First-principles data

Formula; System; Theory; Remark; Product-state energy referenced to the isolated neutral passivated defect and gaseous H2 [eV]
Si dangling bond with three C back bonds near the interface of SiO2 on 4H-SiC{0001} polar faces; 0.8 Å into the 4H-SiC from interface 1, the Si face, (0001), of 4H-SiC against SiO2, total charge 0, reaction: Si-H + H′2 → Si-H′ + HH′; r2SCAN; "one path at one site in one model; an end point may not be fully relaxed; the products have a lower arrangement; the same calculation in HSE06 missed its lab check"; 0.13